Computed values

Compound, Symmetry, System, Method, Remark, Enthalpy of formation [eV atom⁻¹], experimental value
Sc3Si2N3O4, I-4m2, -, DFT (PBEsol), -, -2.25, -
CoPtSi4, No. 123, -, DFT (PBE), -, -0.46, -
CdZnW2O8, No. 3, -, DFT (PBE), -, -1.89, -
MoNb5N6, No. 187, -, DFT (PBE), -, -0.98, -
In2AlP2As, No. 156, -, MACE-MPA-0 (machine-learned potential), -, -0.32, -
Nb4BPO2, No. 164, -, SevenNet-l3i5 (machine-learned potential), -, -0.94, -
TaNbO5, No. 107, -, DFT (r2SCAN), doubtful: it includes the strain energy of another functional's geometry, -2.76, -
hafnia (HfO2), No. 29, -, DFT (r2SCAN), doubtful: it includes the strain energy of another functional's geometry, -3.78, HfO2 (phase not stated): formation enthalpy = -1094 kJ/mol
Co2PtNiSi4, No. 6, -, DFT (r2SCAN), doubtful: it includes the strain energy of another functional's geometry, -0.53, -
HfVTi2Si4, No. 25, -, PET-OMat-S (machine-learned potential), -, -0.45, -
lithium gallium sulfide (LiGaS2), No. 156, -, RPBE, doubtful: it includes the strain energy of another functional's geometry, -0.67, -
Sn6O, P-31c, -, rev-vdW-DF2, -, -0.22, -
Hf2Zr2S3Se5, -, sheet, DFT (PBEsol), -, -1.42, -
Na2F3, No. 167, -, DFT (r2SCAN), doubtful: it includes the strain energy of another functional's geometry, -2.15, -
InAlN2, No. 33, -, AM05, doubtful: it includes the strain energy of another functional's geometry, -0.64, -
Mg5In3, No. 156, -, PET-OMat-S (machine-learned potential), -, -0.02, -
Rb2Co2Nb4O13, No. 12, -, PBE+U, -, -2.63, -
CaPbTi2O6, No. 25, -, DFT (PBE), doubtful: it includes the strain energy of another functional's geometry, -2.69, -
BaSnZr2O6, No. 25, -, RPBE, doubtful: it includes the strain energy of another functional's geometry, -2.67, -
LuScTa2O8, No. 3, -, DFT (PBE), -, -3.25, -
AlHfN2F, No. 187, -, PET-MAD-S 1.6 (machine-learned potential), -, -1.82, -
ScInGaN3, No. 156, -, DFT (PBE), -, -0.67, -
Ga7P4As2Sb, No. 8, -, DFT (PBE), doubtful: it includes the strain energy of another functional's geometry, -0.32, -
IrCu2, No. 164, -, DFT (PBEsol), -, 0.07, -